Simulation summary

We ran r2SCAN+rVV10 on the (100) surface of Na2Zn2Se3 [C2/c] and found that its surface energy σ is 0.4 J/m^2.
We ran DFT-PBEsol on a (100)-oriented surface of tetragonal pentamolybdenum trisilicide and found that its surface energy σ is 2.7 J/m^2.
When a (150)-oriented surface of orthorhombic molybdenum monoboride is calculated with DFT (r2SCAN), the surface energy σ is 3.0 J/m^2.
We ran DFT (r2SCAN) on a (100)-oriented surface of tetragonal Cu₁₆GaB₁₅Se₃₂ [I-4] and found that its surface energy σ is 1.3 J/m^2.